First-principles data

Within ωB97X-D3(BJ), gaseous NiI2⁻ (doublet, anion of: nickel diiodide) is found to have a distance between the central Ni atom and a coordinating I atom of 2.445 Å and an angle I-Ni-I of 180 °.